DFT results

crystal; case; theory; remark; result
a-HfO2 (6.7 OH/nm²); "reaction C8H11O3Si* + H2O → C8H12O3Si + OH* at a full inhibitor layer of trimethoxy(phenyl)silane (bound by SiPh(OMe)3 + H* → SiC8H11O2* + CH4O; 2.5 per nm²), 1.19 nm² cell, gas at 10 Pa"; transition-state theory on optB88-vdW//r2SCAN+rVV10; "r2SCAN+rVV10 missed its lab check on layers' densities and losses; a higher saddle may lie on the way; an unconfirmed saddle; one patch of a glass that a learned potential made; with estimated vibrations"; "activation energy of the reaction from the adsorbed state, from the local Arrhenius slope at 250 °C 1.05 eV; lg(k/s⁻¹) for the reaction starting from the adsorbed state, 250 °C 5.2; decadic logarithm of the reaction probability per incident molecule at 250 °C -8.4"
a-SiO2 (4.1 OH/nm²); "reaction O-H* + RuCpEt(CO)2 → O-RuEt(CO)2* + CpH (RuCpEt(CO)2 = dicarbonyl(cyclopentadienyl)(ethyl)ruthenium) at a full inhibitor layer of acetic acid (bound by AcOH + OH* → C2H3O2* + H2O; 3.4 per nm²), 1.45 nm² cell, gas at 10 Pa"; transition-state theory on r2SCAN+rVV10; "not checked against measurements; one patch of a glass that a learned potential made; the slab has a lower form; with estimated vibrations"; "activation energy of the reaction from the adsorbed state, from the local Arrhenius slope at 250 °C 2.28 eV; log10(A / s⁻¹) for the reaction from the adsorbed state at 250 °C 12.0; lg(k/s⁻¹) for the reaction starting from the adsorbed state, 250 °C -10.0; log10 kr (reverse reaction, kr in s⁻¹) at 250 °C 3.0; decadic logarithm of the reaction probability per incident molecule at 250 °C -21.9"
bare Ru(10-10); "reaction Ru(EtCp)2 → C14H17Ru* + H* (by C-H scission; Ru(EtCp)2 = bis(ethylcyclopentadienyl)ruthenium) at a full inhibitor layer of aniline (bound by aniline → C6H6N* + ½ H2; 3.3 per nm²), 0.92 nm² cell, gas at 10 Pa"; transition-state theory on optB88-vdW//r2SCAN+rVV10; "not checked against measurements; crowded by its periodic images; its electronic state is in doubt; r2SCAN+rVV10's magnetism here may be an artefact; the inhibitors move aside, over an unknown barrier; with estimated vibrations"; "activation energy of the reaction from the adsorbed state, from the local Arrhenius slope at 250 °C 1.85 eV; lg(k/s⁻¹) for the reaction starting from the adsorbed state, 250 °C -4.2"
clean W(110); "reaction [C6H5N]H* + Mo(NtBu)2(NMe2)2 → [C6H5N]Mo(NtBu)2(NMe2)* + HNMe2 (Mo(NtBu)2(NMe2)2 = bis(tert-butylimido)bis(dimethylamido)molybdenum) at a full inhibitor layer of aniline (bound by aniline → C6H6N* + ½ H2; 2.7 per nm²), 1.48 nm² cell, gas at 10 Pa"; transition-state theory on r2SCAN+rVV10; "not checked against measurements; from a constrained structure, not a true saddle; with estimated vibrations"; "activation energy of the reaction from the adsorbed state, from the local Arrhenius slope at 250 °C 1.13 eV; log10(A / s⁻¹) for the reaction from the adsorbed state at 250 °C 9.3; lg(k/s⁻¹) for the reaction starting from the adsorbed state, 250 °C -1.6; log10 kr (reverse reaction, kr in s⁻¹) at 250 °C -0.6; decadic logarithm of the reaction probability per incident molecule at 250 °C -12.0"
bare (100) face of TiN; "reaction [C2H5S2]* + Ru(EtCp)2 → EtCp* + [C2H5S2]Ru(EtCp)* (Ru(EtCp)2 = bis(ethylcyclopentadienyl)ruthenium) at a full inhibitor layer of 1,2-ethanedithiol (bound by ethanedithiol → C2H5S2* + ½ H2; 3.4 per nm²), less one molecule per cell,, 1.78 nm² cell, gas at 10 Pa"; transition-state theory on optB88-vdW//r2SCAN+rVV10; "not checked against measurements; an unconfirmed saddle; other bonds change too; the reference layer relaxed to a lower form; with estimated vibrations"; "activation energy of the reaction from the adsorbed state, from the local Arrhenius slope at 250 °C 2.09 eV; lg(k/s⁻¹) for the reaction starting from the adsorbed state, 250 °C -6.6; log10 kr (reverse reaction, kr in s⁻¹) at 250 °C 4.1; log10 of forward reaction events per site per second at 250 °C, disregarding the reverse reaction -8.4"